Simulation summary

Mg3ZnO4 (P4/mmm), uniaxially strained by -4.5% along [001], zero transverse strain by revPBE+D3(BJ) → E(ε) − E(0) 23.77 meV/atom, uniaxial normal stress (compression negative) -19.18 GPa
alpha-lithium aluminium oxide, (11-20) in-plane biaxial strain of +1%, no out-of-plane cell relaxation by rigid-ion Morse (force field) → E(ε) − E(0) 2.061 meV/atom, mean biaxial stress (tension positive) 4.044 GPa
hexagonal lanthanum sesquioxide, (0001) in-plane biaxial strain of +2.25%, no out-of-plane cell relaxation by DFT-PBEsol → E(ε) − E(0) 15.72 meV/atom, mean biaxial stress (tension positive) 6.922 GPa
Li5TaO5 (C2/m), +1.6% [100] uniaxial strain by DFT-PBEsol → E(ε) − E(0) 1.057 meV/atom, uniaxial normal stress (compression negative) 2.314 GPa